DFT results

1. Y2Al2Sn [Cmmm]: DFT (r2SCAN) occupation n_5p per Sn atom 2.8, centre of gravity of the occupied Sn 5p states with respect to the Fermi energy -2.78 eV
2. CuMgYZn [F-43m]: DFT (r2SCAN) wavelength of the dip in reflectivity 510 nm, reflectivity at the bottom of the spectral dip 28 %
3. AlIr2NiTi3Zn2 [Amm2]: DFT (r2SCAN) (ρλ)_max (worst transport axis) 23.3 ×10⁻¹⁶ Ω m², spin polarisation of the current 10 %
4. Sc2CrB6 [Pbam]: DFT (r2SCAN) ħω_p (intraband, unscreened) 1.82 eV, minimum unscreened plasma energy over polarizations 1.00 eV, lowest plasmon excitation energy 21.31 eV, solar energy absorption of an opaque layer 51 %, VLT (10 nm film) 28 %, energy width ΔE of the hyperbolic window 0.00 eV